First-principles data

a-InGaZnO4, Zn atom (bonded to 4 O; 3.96 Å from the defect) at an O vacancy (charge +2; the missing O was bonded to 2 In and 1 Zn; nearest metals In at 2.0 Å, In at 2.1 Å, Zn at 2.8 Å, Zn at 3.5 Å and Ga at 3.6 Å) | HSE06 on r2SCAN geometries (remark: such values missed their lab check; a learned potential made the glass; includes a lasting rearrangement of the glass) | QCC C_Q for Zn-67 33.2 MHz